Computed values

At the DFT-r2SCAN level, a (10$\bar{1}$2)-oriented surface of AlTiZr in P6$_3$/mmc shows a surface formation energy of 1.85 J/m2.
At the r²SCAN+D4 level, the (201) surface of VS2I2 in P-1 shows a surface formation energy of 0.18 J/m2.
At the DFT-r2SCAN level, the (100) surface of NiRu5Al6 in Immm (no spin) shows a surface formation energy of 2.42 J/m2.
According to DFT-PBEsol, the (2-1-11) surface of Hf6CN2 in P-31m has a surface formation energy of 1.94 J/m2.
At the DFT-r2SCAN level, a (211)-oriented surface of V-phase AlSc$_2$Si$_2$ shows a surface formation energy of 1.38 J/m2.
At the DFT-r2SCAN level, the (10-14) surface of LiMg3Rh2 in P-3m1 shows a surface formation energy of 1.28 J/m2.
According to r²SCAN+rVV10, the (10-2) surface of MnVTe3 in P21/m has a surface formation energy of 0.50 J/m2.
At the DFT-r2SCAN level, the (20-21) surface of Y3Pt5 in P-62m shows a surface formation energy of 1.45 J/m2.
At the DFT-r2SCAN level, a (011)-oriented surface of La$_8$O$_{32}$RuV$_7$ in P1 shows a surface formation energy of 0.58 J/m2.
According to r²SCAN+rVV10, a (331)-oriented surface of Br$_4$RbTm in C2/c has a surface formation energy of 0.15 J/m2.
At the DFT-r2SCAN level, the (001) surface of Mg2O(SO4) in C2/m shows a surface formation energy of 0.55 J/m2.
At the DFT-r2SCAN level, the (100) surface of Mg6PtAg5 in Cmmm shows a surface formation energy of 0.98 J/m2.
According to r²SCAN+rVV10, a (111)-oriented surface of C$_6$Ni$_2$O$_9$P$_2$ in P$\bar{4}$3m (treated as non-magnetic) has a surface formation energy of 0.09 J/m2.
At the r²SCAN+rVV10 level, a (11$\bar{2}$0)-oriented surface of Ba$_3$N in P6$_3$/mcm shows a surface formation energy of 0.32 J/m2.
According to DFT-r2SCAN, a (120)-oriented surface of La$_7$O$_{24}$Sc$_8$Y in Cm has a surface formation energy of 1.26 J/m2.
According to r²SCAN+rVV10, the (100) surface of SrIn2O4 in Pnma has a surface formation energy of 1.43 J/m2.
According to DFT-r2SCAN, a (110)-oriented surface of wurtzite-derived Mg$_2$N$_3$Sb has a surface formation energy of 1.75 J/m2.
At the DFT-r2SCAN level, the (111) surface of ScFeAl in Amm2 shows a surface formation energy of 1.82 J/m2.
According to DFT-r2SCAN, a (010)-oriented surface of B$_3$Mn$_8$Si$_2$ in Pmmn has a surface formation energy of 2.15 J/m2.
At the DFT-r2SCAN level, a (100)-oriented surface of bcc silver shows a surface formation energy of 1.06 J/m2. In experiments on Ag (Fm-3m), the mean surface energy is 1.12 J/m² (polycrystal).
According to r²SCAN+rVV10, a (001)-oriented surface of stannite-type copper magnesium tin selenide has a surface formation energy of 0.41 J/m2.
At the DFT-r2SCAN level, a (111)-oriented surface of L21 Ag$_2$InLa shows a surface formation energy of 0.97 J/m2.
At the DFT-r2SCAN level, a (023)-oriented surface of Cu$_5$K$_2$Te$_5$ in Cmcm shows a surface formation energy of 0.23 J/m2.
According to DFT-r2SCAN, the (01-11) surface of NiAgSn2 in P-3m1 (no spin) has a surface formation energy of 1.01 J/m2.